Simulation summary

We ran r²SCAN+D3(BJ)-ATM on As incorporated on the S sublattice (site 4 of 7) in ordered InSe0.125S0.875 (space group Pm) (on 1 of 14 sublattice sites) and found that its substitution energy is 2.07 eV. We ran r2SCAN on Ca substituting for In in delafossite CuInO2 (space group R-3m) (1 in 7) and found that its substitution energy is -2.47 eV.